HSE06 predicts that a P interstitial defect in normal spinel MgAl2O4 (remark: the guest may have taken a host atom's site; this charge state isn't settled) has a shortest P–O separation, defect charge +5 of 1.54 angstrom and a shortest P–Al separation, defect charge -3 of 2.21 angstrom. HSE06 predicts that a P dopant on an O site in bixbyite Dy2O3 has a shortest P–O separation, defect charge +7 of 1.53 angstrom and a P dopant offset from the lattice site at q = +7 of 1.95 angstrom.